Calculations on O at the Σ19 (116)[1-10] symmetric tilt grain boundary in bcc Mo (one solute atom per 0.61 nm²) with r2SCAN (remark: only its sign was checked against measurements) yield a Rice-Wang change in cleavage work per impurity atom (negative when embrittling), impurity at its minimum-energy site on either cleaved surface of -1.51 eV and a change in ideal work of separation per area, solute in its most stable free-surface site on either side of -0.40 J/m².